Computed values

With HSE06 hybrid DFT, we obtain for a complex of an Al atom occupying a Zr lattice site and a N atom occupying an O lattice site in baddeleyite (ZrO2) (charge +1, spin 1/2, on the O site with 3 Zr at a mean 2.09 Å, about C1 symmetry, nucleus: Zr with 7 O at 2.01 to 2.37 Å, 2.97 Å from the atom with the most spin) (remark: this charge is never the stable one; the isotropic part lacks core polarization) a ⁹¹Zr dipolar hyperfine term T (A∥ = a_iso + 2T) of -1.70 MHz.